First-principles data

Formula & Case & Method & Remark & Core-level Ru 3d5/2 binding energy (from the Fermi level, calibrated to one measured line) [eV] & Core-level Ru 3d5/2 binding-energy shift (relative to the substrate's own line) [eV] \\
\hline
Ru(0001) (clean surface) & surface Ru atom (bonded to 9 Ru, and to 2 C of the adsorbate; level with the adsorbate-free surface's top heavy atom; one of 3 alike) beside the adsorbed product of the step RuCp2 → Ru(C5H5)* + C5H5*, adsorbed at an areal density of 0.99/nm² & RPBE ΔSCF on r²SCAN+rVV10 geometries & its lab check passed, but had no case like this; the product may have lower forms & 279.74 & -0.26 \\